Simulation summary

- rhombohedral Al1 Ga1 Ge2 Te2 (R3m), gap: HSE06, wavelength: 808, thickness: 500: r2SCAN with independent particles and HSE06's gap, at long wavelengths long-wavelength refractive index (IPA) 3.06, long-wavelength birefringence in the independent-particle approximation 0.221
- HfTa2O6F2 (Cm), gap: HSE06, wavelength: 589, thickness: 500: r2SCAN with independent particles and HSE06's gap, at long wavelengths long-wavelength refractive index (IPA) 1.98, long-wavelength birefringence in the independent-particle approximation 0.097
- LaTeI (P21/c), gap: HSE06, wavelength: 589, thickness: 500: r2SCAN+D4 with independent particles and HSE06's gap, at long wavelengths long-wavelength refractive index (IPA) 2.53, long-wavelength birefringence in the independent-particle approximation 0.161
- orthorhombic Ga1 Hg2 Se4 Tl1 (I222), gap: HSE06, wavelength: 589, thickness: 500: r2SCAN with independent particles and HSE06's gap, at long wavelengths long-wavelength refractive index (IPA) 2.65, long-wavelength birefringence in the independent-particle approximation 0.404
- Rb2KMoF6 (Fm-3m), gap: HSE06, wavelength: 589, thickness: 500: r2SCAN with independent particles and HSE06's gap, at long wavelengths long-wavelength refractive index (IPA) 1.47, long-wavelength birefringence in the independent-particle approximation 0.000
- cubic barium fluoride (Fm3̄m), gap: HSE06, wavelength: 220, thickness: 500: r2SCAN with independent particles and HSE06's gap, at long wavelengths long-wavelength refractive index (IPA) 1.50, long-wavelength birefringence in the independent-particle approximation 0.000; vs observed: refractive index 1.47 (nominal over transparency range)
- brannerite-type MnV2O6 (C2/m), gap: HSE06, wavelength: 589, thickness: 500: r2SCAN+U with independent particles and HSE06's gap, at long wavelengths long-wavelength refractive index (IPA) 2.46, long-wavelength birefringence in the independent-particle approximation 0.288
- trigonal Ba1 La2 O6 Th1 (P3̄m1), gap: HSE06, wavelength: 589, thickness: 500: r2SCAN with independent particles and HSE06's gap, at long wavelengths long-wavelength refractive index (IPA) 2.02, long-wavelength birefringence in the independent-particle approximation 0.008
- monoclinic C2 Ca1 N2 Pt1 (C2/m), gap: HSE06, wavelength: 589, thickness: 500: r2SCAN with independent particles and HSE06's gap, at long wavelengths long-wavelength refractive index (IPA) 2.44, long-wavelength birefringence in the independent-particle approximation 0.609
- orthorhombic La2 S2 Se1 (Pnma), gap: HSE06, wavelength: 589, thickness: 500: r2SCAN+D4 with independent particles and HSE06's gap, at long wavelengths long-wavelength refractive index (IPA) 2.66, long-wavelength birefringence in the independent-particle approximation 0.038
- LaZnNTe (Pna21), gap: HSE06, wavelength: 589, thickness: 500: r2SCAN with independent particles and HSE06's gap, at long wavelengths long-wavelength refractive index (IPA) 2.69, long-wavelength birefringence in the independent-particle approximation 0.130
- hexagonal vanadium dioxide (P6̄2c), gap: HSE06, wavelength: 589, thickness: 500: r2SCAN+U with independent particles and HSE06's gap, at long wavelengths long-wavelength refractive index (IPA) 1.93, long-wavelength birefringence in the independent-particle approximation 0.087; vs observed: VO2 (P21/c): refractive index 2.51 (at 630 nm)